[DFT-r2SCAN] CSi (P6₃mc, hexagonal), substitutional P on the C site at the C-core vacancy-type Frank partial, 4H polytype, b = 1/4[0001], line direction ⟨11-20⟩, fault plane (0001), lowest-energy core found, one defect every 12.3 Å along the line (remark: this method missed its lab check in Si): binding energy to the dislocation (positive if they attract, charge +1) = 2.39 eV
[HSE06 on r²SCAN geometries] AsGa (F4̄3m, cubic), substitutional B on the Ga site at the As-core 30° Shockley partial, Burgers vector 1/6⟨112⟩, line along ⟨110⟩, glide plane (111), core structure: glide set, with its core atoms paired along the line, one defect per 16.0 Å of line (remark: the same calculation in r2SCAN missed its lab check in Si): binding energy to the dislocation (positive if they attract, Fermi level 0.12 eV above the valence band) = 0.33 eV, binding energy to the dislocation (positive if they attract, Fermi level 0.93 eV above the valence band) = 0.33 eV
[HSE06 on r²SCAN geometries] Si (Fd3̄m, cubic), aluminum replacing silicon at the Shockley partial of 90° character, Burgers vector 1/6⟨112⟩, line along ⟨110⟩, glide plane (111), core structure: glide set, with the single-period reconstruction, one defect per 15.4 Å of line (remark: the same calculation in r2SCAN missed its lab check): binding energy to the dislocation (positive if they attract, Fermi level 0.1 eV above the valence band) = 0.54 eV, binding energy to the dislocation (positive if they attract, Fermi level 0.98 eV above the valence band) = 0.48 eV